Computed values

Within PET-OMat-S (machine-learned potential), ordered Mn2Ga0.5Al0.5 (Cmmm) (-2.4% biaxial strain parallel to (001)) is found to have a mean atomic volume of 11.2 Å³ per atom. AgCuAl2S4 (I-42m) was studied in AM05+U, where its mean atomic volume equals 19.4 Å³ per atom. Ba2CdB2O6 (C2/m) (uniaxial strain ∥ [010]: +3%) was studied in GGA-PBEsol, where its mean atomic volume equals 13.5 Å³ per atom. Within GGA-PBEsol, GaVO4 (gallium orthovanadate) (P2/c) (with the lattice vectors of GaTaO4) (remark: without LO-TO splitting) is found to have a maximum zone-center phonon frequency (no LO-TO splitting) of 731 1/cm. Within r2SCAN+SOC, TaNi (P4/nmm) (+1.5% biaxial strain parallel to (001), zero out-of-plane strain) is found to have a theoretical electronic band gap of 0.00 eV. Within MACE-MPA-0 (machine-learned potential), Ca4AsSbO (I4mm) (+1.6% biaxial strain parallel to (100)) is found to have a minimum optical phonon frequency ω_min at the Γ point (imaginary modes negative) of 74.51 1/cm. MgAl2Se4 (I-42m) was studied in GGA-PBEsol, where its static dielectric constant κ equals 8.3. Within r²SCAN, Rb2Mg2AsSb (P4mm) is found to have a mass density of 3.668 g/cc, a ⟨dNN⟩ of 3.082 Å, an a of 4.744 Å, a unit cell dimension c of 8.372 Å and a ⟨dNN⟩ (Rb site, 13-fold coordination) of 3.864 Å.